Mn3ZnCaSi5O15 (space group P-1, #2) / r²SCAN+U shifted to the HSE06 gap / absorption threshold for vertical transitions at α = 1 μm⁻¹: 5.56 eV / theoretical absorption onset relative to the band gap: 1.22 eV / absorption threshold for vertical transitions at α = 10 μm⁻¹: 6.93 eV / 589 nm absorption coefficient due to k-conserving transitions: 0.00 per μm / ideal PCE at 0.5 μm absorber thickness (direct transitions only): 0.0 %
Ga3AuY (space group I-4m2, #119) / r²SCAN / energy width ΔE of the hyperbolic window: 0.11 eV / average interband contribution to Im(ε) in the 800–2500 nm range: 38